Computed values

[DFT (r2SCAN)] tetragonal Cu2CdGeSe4, +1.6% uniaxial deformation along [100], cell otherwise fixed: average nearest-neighbor distance = 2.451 Å, minimum first-shell coordination distance d_min of Se = 2.417 Å, maximum distance from Se to its first-shell neighbors = 2.678 Å
[DFT (r2SCAN)] V2NbSi2 (P4/mbm), on the lattice of Ti2NbSi2: average nearest-neighbor distance = 2.526 Å, mean distance between the vanadium site and the 6 closest atoms = 2.617 Å
[DFT (r2SCAN)] MgTa2Zr (P4mm, no. 99), constrained to the MgHf2Zr lattice: average nearest-neighbor distance = 3.028 Å, mean distance between the tantalum site and the 12 closest atoms = 3.080 Å
[DFT (r2SCAN)] Ca2CuO4 (I4/mmm, no. 139), constrained to the Sr2CuO4 lattice: average nearest-neighbor distance = 2.095 Å, mean distance between the calcium site and the 9 closest atoms = 2.630 Å
[DFT (r2SCAN)] MgGa2SiN4 (I-42m, no. 121), biaxially strained by +3% in the (001) plane, cell otherwise fixed: average nearest-neighbor distance = 1.875 Å, minimum first-shell coordination distance d_min of Si = 1.776 Å, maximum distance from Si to its first-shell neighbors = 1.776 Å
[DFT (r2SCAN)] MoNiSn (P63/mmc), on the lattice of NbNiSn: average nearest-neighbor distance = 2.665 Å, mean distance between the molybdenum site and the 14 closest atoms = 2.927 Å
[r2SCAN+D3(BJ)] TiF (R-3m), +2% biaxial strain in the (0001) plane, other dimensions held: average nearest-neighbor distance = 2.108 Å, minimum first-shell coordination distance d_min of F = 2.108 Å, maximum distance from F to its first-shell neighbors = 2.108 Å
[DFT (r2SCAN)] TaVSi4 (Cm, no. 8), constrained to the TaNbSi4 lattice: average nearest-neighbor distance = 2.606 Å, mean distance between the vanadium site and the 11 closest atoms = 2.706 Å
[DFT (r2SCAN)] CaBr3 (P-1, no. 2), constrained to the SrBr3 lattice: average nearest-neighbor distance = 2.814 Å, mean distance between the calcium site and the 7 closest atoms = 3.099 Å
[DFT (r2SCAN)] RuCd2 (P4/mmm, no. 123), constrained to the RuIn2 lattice: average nearest-neighbor distance = 2.739 Å, mean distance between the cadmium site and the 10 closest atoms = 2.993 Å
[DFT (r2SCAN)] ScSbO4 (Cmmm, no. 65), constrained to the ScBiO4 lattice: average nearest-neighbor distance = 2.047 Å, mean distance between the antimony site and the 6 closest atoms = 2.054 Å
[hybrid DFT (HSE06)] Ba2ZnO3 (Pnma, no. 62), constrained to the Sr2ZnO3 lattice: average nearest-neighbor distance = 2.156 Å, Ba-site bond distance averaged over the first neighbor shell = 2.621 Å
[DFT (r2SCAN)] BaIn2O2 (I41/amd, no. 141), constrained to the BaAu2O2 lattice: average nearest-neighbor distance = 2.218 Å, mean distance between the indium site and the 2 closest atoms = 2.169 Å
[DFT (r2SCAN)] PbPtS3Se (C2/m, no. 12), constrained to the SnPtS3Se lattice: average nearest-neighbor distance = 2.451 Å, mean distance between the lead site and the 6 closest atoms = 2.662 Å
[DFT (r2SCAN)] Ni2CuIn (P4/mmm, no. 123), constrained to the Pd2CuIn lattice: average nearest-neighbor distance = 2.747 Å, mean distance between the nickel site and the 12 closest atoms = 2.787 Å
[DFT (r2SCAN)] L12 Ni3Ge (Pm-3m, no. 221), +1.6% uniaxial deformation along [111], cell otherwise fixed: average nearest-neighbor distance = 2.498 Å, minimum first-shell coordination distance d_min of Ge = 2.498 Å, maximum distance from Ge to its first-shell neighbors = 2.525 Å
[hybrid DFT (HSE06)] Rb2CsKAg4Se4 (C2/m, no. 12), constrained to the Rb2CsKAg4Te4 lattice: average nearest-neighbor distance = 3.115 Å, mean distance between the selenium site and the 3 closest atoms = 2.789 Å
[hybrid DFT (HSE06)] RbTaAs2 (I-42d, no. 122), constrained to the KTaAs2 lattice: average nearest-neighbor distance = 2.678 Å, mean distance between the rubidium site and the 4 closest atoms = 3.439 Å
[DFT (PBEsol)] LiZnN (F-43m), +1% uniaxial strain along [111], other dimensions held: average nearest-neighbor distance = 2.106 Å, minimum first-shell coordination distance d_min of Zn = 2.107 Å, maximum distance from Zn to its first-shell neighbors = 2.124 Å
[DFT (r2SCAN)] WTi5C3N3 (P4mm, no. 99), constrained to the HfTi5C3N3 lattice: average nearest-neighbor distance = 2.140 Å, mean distance between the tungsten site and the 6 closest atoms = 2.179 Å
[DFT (r2SCAN)] Ca3Zn2Ga (P4/mmm), +1% biaxial strain in the (100) plane, other dimensions held: average nearest-neighbor distance = 3.178 Å, minimum first-shell coordination distance d_min of Ga = 3.183 Å, maximum distance from Ga to its first-shell neighbors = 3.183 Å
[DFT (r2SCAN)] wurtzite GaP, biaxially strained by +1.5% in the (11-20) plane, cell otherwise fixed: average nearest-neighbor distance = 2.376 Å, minimum first-shell coordination distance d_min of P = 2.376 Å, maximum distance from P to its first-shell neighbors = 2.400 Å
[DFT (r2SCAN)] MgCdSnS3 (P3m1, no. 156), constrained to the MgPbSnS3 lattice: average nearest-neighbor distance = 2.770 Å, mean distance between the cadmium site and the 6 closest atoms = 2.819 Å
[DFT (r2SCAN)] TaW2 (Fd-3m, no. 227), constrained to the TaV2 lattice: average nearest-neighbor distance = 2.655 Å, mean distance between the tungsten site and the 6 closest atoms = 2.510 Å